{"formula": "tetragonal tantalum phosphide", "sg": "I4_1md, No. 109", "case": "self-supporting film (orientation (001), thickness 0.57 nm), asymmetric slab of 4 atomic layers, ordered Cl adlayer (9 atoms/nm²) on the Ta-terminated top surface", "xc": "RPBE on rescaled r²SCAN geometries", "remark": "not checked against measurements", "surface binding energy per adsorbed Cl atom with respect to ½ Cl2 (negative if favourable, not ZPE-corrected) [eV]": -3.09}
{"formula": "cubic gold", "sg": "Fm-3m, No. 225", "case": "self-supporting film (orientation (111), thickness 1.19 nm), slab of 5 atomic layers, ordered Cl adlayer (6.8 atoms/nm²) on the top surface", "xc": "r²SCAN", "remark": "not checked against measurements; the adsorbed atoms are so close that they probably repel and overlap", "surface binding energy per adsorbed Cl atom with respect to ½ Cl2 (negative if favourable, not ZPE-corrected) [eV]": -0.65}